Calculated properties

compound & space group & case & functional & result \\
\hline
TaSr2O4 & I4/mmm & at 2 gigapascals & DFT-HSE06 & calculated band gap E_g 0.00 eV \\
InCuNi2 & P4/mmm & - & SevenNet-0 (machine-learned potential) & lowest q = 0 optical phonon frequency ν_opt (minus sign if imaginary) 91.44 cm⁻¹ \\
GaTi2N & P63/mmc & - & PET-MAD-S 1.6 (machine-learned potential) & E_form -1.36 eV/atom \\
SnSi6C & Pm & - & GFN1-xTB (tight binding) & lowest q = 0 optical phonon frequency ν_opt (minus sign if imaginary) 33.99 cm⁻¹ \\